DFT results

| Compound | Space group | Case | Method | Remark | Result | measured |
|---|---|---|---|---|---|---|
| orthorhombic Mg2ZnCdHg2Te6 | #31 | (2,2) superlattice | r2SCAN | - | heat of formation -0.6 eV per atom | - |
| tetragonal HfTiV2C2N2 | #123 | (1,1) superlattice | PBEsol | - | mean atomic volume 10 Å³ per atom | - |
| ScTaO4 | Cmmm | - | MACE-MPA-0 (machine-learned potential) | - | Voigt–Reuss–Hill shear modulus 89.82 GPa; Young's modulus (Voigt–Reuss–Hill average) 232.3 GPa; highest Gamma-point phonon wavenumber of the calculated cell 774.5 cm^-1; Poisson's ratio (Voigt–Reuss–Hill average) 0.293; vL (polycrystal) 6.824 km s⁻¹; S-wave velocity of the polycrystalline material 3.691 km s⁻¹ | - |
| orthorhombic OsAsP | #18 | (2,2) superlattice | PBEsol | doubtful | mean electronic dielectric constant ε∞ 19.31; zero-frequency electronic refractive index (directional average) 4.395 | - |
| orthorhombic PdPb4 | #68 | - | LAK | - | DOS within ~0.4 eV of EF 0.464 states/eV per atom | - |
| tetragonal CsKSn2I6 | #123 | (2,2) superlattice | PBE | - | ρ_calc 3.914 g cm⁻³; mean nearest-neighbor separation 3.387 angstrom; unit-cell parameter a 6.285 angstrom; c-axis length 25.14 angstrom; average distance between Cs and its 12 nearest neighbours 4.478 angstrom; average distance between K and its 12 nearest neighbours 4.412 angstrom | - |
| tetragonal InGaPAs | #115 | (2,2) superlattice | r2SCAN | - | hole eff. mass (directional harmonic avg.) 0.140 m_0; Voigt–Reuss–Hill shear modulus 39.58 GPa; Young's modulus (Voigt–Reuss–Hill average) 99.96 GPa; elastic stiffness constant C11 130.4 GPa; elastic stiffness constant C12 26.67 GPa; elastic stiffness constant C13 52.16 GPa | - |
| hexagonal HfWN2 | #187 | - | PBE | - | ρ_calc 14.79 g cm⁻³; mean nearest-neighbor separation 2.195 angstrom; unit-cell parameter a 2.965 angstrom; c-axis length 5.755 angstrom; average distance between W and its 6 nearest neighbours 2.152 angstrom | - |
| A-type Sc2O3 | - | - | PBEsol | - | heat of formation -3.6 eV per atom | Sc2O3 (Ia-3): formation enthalpy -455.4 kcal/mol (298 K) |
| InTe | - | sheet, bilayer, parallel stacking, Te above a hollow site | HSE06 | - | computed Eg 1.5 eV | - |
| orthorhombic Sc4AlInN6 | #59 | (2,2) superlattice | PBE | - | average distance between Al and its 6 nearest neighbours 2.188 angstrom | - |
| ordered In0.5Ga0.5S | - | sheet, bilayer, parallel stacking, S over Ga | SCAN | doubtful | ionization potential (IP) 5.9 eV | - |
| Co4AgAuZn2 | P2/m | 1 + 1 superlattice | PET-OMat-S (machine-learned potential) | - | Voigt–Reuss–Hill shear modulus 43.38 GPa; Young's modulus (Voigt–Reuss–Hill average) 117.7 GPa | - |
| trigonal ZrTiWN3 | #156 | - | RPBE | - | DOS within ~0.4 eV of EF 0.448 states/eV per atom | - |
| PtSe2 | - | sheet, bilayer, parallel stacking, Se over Pt | r2SCAN+rVV10 | - | computed Eg 1.0 eV | - |
| VS2 | - | sheet, two layers, turned 180°, S over a hollow | PBE+D3(BJ) | - | magnetic moment per atom 0.3 μB/atom | - |
| hexagonal EuTl2 | #194 | - | LDA | - | magnetic moment per atom 2.3 μB/atom | - |
| Cd2Sn2SSe2Te | Pmm2 | 4 + 4 superlattice | PBEsol | - | mean atomic volume 25 Å³ per atom | - |
| monoclinic HfCl4 | #13 | - | r2SCAN+D3(BJ) | - | effective mass of electrons 2.54 m_0 | - |
| tetragonal Cs2SnPbCl6 | #123 | (1,1) superlattice | PBEsol | - | mean atomic volume 35 Å³ per atom | - |
| tetragonal Li2SrNb2O7 | #139 | - | HSE06@PBE | - | computed Eg 3.5 eV | - |
| tetragonal ZrCrN2 | #123 | - | PBEsol | - | magnetic moment per atom 0.7 μB/atom | - |
| Sb2Se3 | - | sheet, two layers, turned 180°, Se over a deeper Se | PBE+D3(BJ) | - | interlayer binding energy of the bilayer 0.389 J/m^2 | - |
| Sb2Se2Te | - | sheet, two layers, turned 180°, Se over Sb | HSE06 | - | computed smallest valence-to-conduction band gap at the same k-point 0.659 eV | - |